Calculated properties

Compound & Symmetry & Case & Functional & Remark & ¹⁷O A-tensor eigenvalue of smallest magnitude [MHz] & ¹⁷O principal hyperfine coupling constant (middle by magnitude) [MHz] & ¹⁷O HFC principal value A$_{ii}$ (greatest in magnitude) [MHz] & Core spin-polarisation contribution to A$_{iso}$(¹⁷O) [MHz] \\
\hline
monoclinic HfO2 & P21/c & F on O's site next to Sr on Hf's site, charge 0, spin 1/2, on the O site with 3 Hf at a mean 2.08 Å, about C1 symmetry, nucleus: O with 2 Hf at 2.03 to 2.10 Å, 1 O at 2.09 Å and 1 Sr at 2.37 Å, with the most spin & HSE06 & this charge is never the stable one & 35.8 & 37.5 & -237 & 78.3 \\
ordered Hf$_{0.5}$Zr$_{0.5}$O$_{2}$ & Pc & nearest-neighbor O$_\text{i}$–Si$_\text{Hf}$ pair, polar orthorhombic phase, Hf and Zr in alternate (001) planes, charge -1, spin 1/2, about C1 symmetry, nucleus: O with 1 Si at 1.75 Å, 1 O at 1.98 Å and 2 Zr at 2.14 to 2.29 Å, part of the defect and with the most spin & HSE06 & this charge is never the stable one & 6.71 & 8.54 & -238 & 70.5 \\
cubic O$_{3}$Y$_{2}$ & - & nearest-neighbor Zr$_\text{Y}$–Si$_\text{Y}$ pair, charge +1, spin 1/2, on the Y site with 6 O at a mean 2.28 Å and the Y site with 6 O at a mean 2.28 Å, about C1 symmetry, nucleus: O with 1 Zr at 2.19 Å and 3 Y at 2.25 to 2.34 Å, 2.19 Å from the atom with the most spin & HSE06 & this charge is never the stable one & -5.31 & -5.66 & -13.0 & 1.37 \\
anatase O$_{2}$Ti & I4$_{1}$/amd & point defect Zn$_\text{Ti}$, charge -1, spin 1/2, about C2v symmetry, nucleus: O with 2 Ti at 2.07 Å and 1 Zn at 2.21 Å, with the most spin & HSE06 & this charge is never the stable one & 81.2 & 81.5 & -312 & 113 \\
MgO (magnesium oxide) & - & point defect Li$_\text{Mg}$, charge +1, spin 1, about Cs symmetry, nucleus: O with 6 Mg at 2.06 to 2.13 Å, 2.95 Å from the atom with the most spin, mean of 2 alike & HSE06 & HSE06, which gave the structure, may spread the hole too far & 2.14 & 2.22 & -6.82 & 2.45 \\
GaN (gallium nitride) & - & nearest-neighbor O$_\text{N}$–Mn$_\text{Ga}$ pair, charge 0, spin 5/2, about Cs symmetry, nucleus: O with 3 Ga at 1.97 to 1.98 Å and 1 Mn at 2.16 Å, part of the defect, 2.16 Å from the atom with the most spin & HSE06 & - & -6.23 & -6.44 & -8.94 & 0.92 \\
hafnon (HfO$_{4}$Si) & - & point defect Ge$_\text{Hf}$, charge +1, spin 1/2, about C1 symmetry, nucleus: O with 1 Si at 1.68 Å, 1 Ge at 1.93 Å and 1 Hf at 2.37 Å, 2.62 Å from the atom with the most spin & HSE06 & - & -2.86 & -2.97 & -13.6 & 2.56 \\
ZnO (zinc oxide) & - & nearest-neighbor S$_\text{O}$–Na$_\text{Zn}$ pair, charge 0, spin 1/2, about C3v symmetry, nucleus: O with 3 Zn at 1.91 to 1.94 Å and 1 Na at 2.13 Å, 3.44 Å from the atom with the most spin, mean of 3 alike & HSE06 & this charge is never the stable one & 1.20 & 1.30 & -17.9 & 5.46 \\
alpha-Al$_{2}$O$_{3}$ & R-3c & nearest-neighbor Zn$_\text{Al}$–Y$_\text{Al}$ pair, charge +1, spin 1, about C1 symmetry, nucleus: O with 3 Al at 1.89 to 2.11 Å, with the most spin & HSE06 & - & 32.4 & 32.8 & -140 & 48.6 \\
tetragonal SrTiO3 & I4/mcm & Tc on Ti's site, charge 0, spin 3/2, about C1 symmetry, nucleus: O with 2 Ti at 1.90 to 2.01 Å and 2 Sr at 2.67 to 2.70 Å, 4.3 Å from the atom with the most spin, mean of 4 alike & HSE06 & some of the distortion may be the host's own & 0.14 & 0.15 & -0.84 & 0.16 \\
monoclinic ZrO2 & P21/c & Ga on Zr's site, charge 0, spin 1/2, about C1 symmetry, nucleus: O with 3 Zr at 2.05 to 2.20 Å, 2.73 Å from the atom with the most spin & HSE06 & a lower, rearranged state exists & -1.69 & -2.07 & -26.5 & 6.82 \\
alpha-quartz O$_{2}$Si & P3$_{2}$21 & nearest-neighbor K$_\text{i}$–C$_\text{O}$ pair, charge 0, spin 1/2, about C1 symmetry, nucleus: O with 2 Si at 1.61 Å, 2.74 Å from the atom with the most spin & HSE06 & - & -4.07 & -4.35 & -8.80 & 0.88 \\
cubic In$_{2}$O$_{3}$ & - & nearest-neighbor V$_\text{In}$–Zr$_\text{In}$ pair, charge -1, spin 1/2, on the In site with 6 O at a mean 2.18 Å and the In site with 6 O at a mean 2.19 Å, about C1 symmetry, nucleus: O with 4 In at 2.14 to 2.27 Å, 2.67 Å from the atom with the most spin & HSE06 & this charge is never the stable one & 3.44 & 3.81 & -18.6 & 5.95 \\
rutile O$_{2}$Sn & P4$_{2}$/mnm & point defect Cr$_\text{Sn}$, charge +2, spin 1, about C2v symmetry, nucleus: O with 1 Cr at 1.67 Å and 2 Sn at 2.24 Å, 1.67 Å from the atom with the most spin & HSE06 & - & 2.82 & 3.76 & 10.9 & -7.85 \\
InGaZnO$_{4}$ (indium gallium zinc oxide) & P2/m & nearest-neighbor Zn$_\text{Ga}$–W$_\text{In}$ pair, Ga and Zn ordered in rows, charge +1, spin 1/2, on the In site with 6 O at a mean 2.19 Å, about C1 symmetry, nucleus: O with 1 W at 1.99 Å, 1 Zn at 2.07 Å and 2 In at 2.23 Å, 1.99 Å from the atom with the most spin & HSE06 & - & 3.87 & 4.27 & -14.1 & 2.75 \\
rutile GeO2 & P42/mnm & Cr on Ge's site, charge -1, spin 3/2, about D2h symmetry, nucleus: O with 2 Ge at 1.84 Å and 1 Cr at 1.96 Å, 1.96 Å from the atom with the most spin, mean of 2 alike & HSE06 & - & 2.93 & 5.47 & 5.64 & 0.05 \\
hexagonal La$_{2}$O$_{3}$ & - & nearest-neighbor Zr$_\text{La}$–Si$_\text{La}$ pair, charge +1, spin 1/2, about Cs symmetry, nucleus: O with 1 Si at 1.65 Å, 1 Zr at 2.45 Å and 2 La at 2.62 Å, 2.45 Å from the atom with the most spin & HSE06 & this charge is never the stable one & -15.9 & -16.0 & -19.2 & 0.08 \\